formula  space group  case  method  remark  ionization energy [eV]
ordered Cd0.5Zn0.5S0.5Se0.5(11-20) slab  P3m1  slab thickness = 4.1 Å  revPBE  -  6.04
Ruddlesden-Popper Ba2PbO4  I4/mmm  (001) surface, 13.3 Å film  PBE0@PBE  -  5.51
ordered W0.5Mo0.5S2  Cm  free-standing 2D crystal, thickness of 2 layers  DFT-HSE06  doubtful  5.70
In2CO(11-20) slab  P3m1  slab thickness = 3.7 Å  PW91  -  5.11
ordered Ga0.8Al0.2P0.2As0.8(100) slab  Imm2  slab thickness = 8.0 Å  r2SCAN+D4  -  5.37
HfSe2  P6_3/mmc  free-standing 2D crystal, thickness of 3 layers  DFT (LDA)  -  6.09
alpha-MgH2  P42/mnm  (001) surface, 6.0 Å film  HSE06@PBE  -  6.38
Bi3SbTe6  -  free-standing 2D crystal  AM05  -  5.22
θ-Al2O3  C2/m  (100) surface, 17.4 Å film  PBE+D3  -  6.82
Al5GaN6(10-10) slab  P31m  slab thickness = 4.7 Å  DFT (LDA)  -  5.70
InGa5Te6  Cm  sheet, 2 layers  PBEsol+D3(BJ)  -  4.97
ZnTe  -  thin film exposing the (10-10) face, ca. 7 Å thick  DFT-r2SCAN  -  5.40